Within hybrid DFT (HSE06), a (1 0 0) slab of orthorhombic MnInF$_3$ in Ama2, orthorhombic (4.1-Å-thick slab) (remark: not the ground state) is found to have a surface energy of 0.2 J/m2. Within r2SCAN+rVV10, the (010) surface of La2NiAu2 in C2/m (6.0 Å film) (remark: doubtful: it includes the strain energy of another functional's geometry) is found to have a surface energy of 1.3 J/m2.